{"compound": "cubic Al2Y6O", "space_group": "Fm-3m", "method": "PET-OMAD-S (machine-learned potential)", "B_0 [GPa]": 64}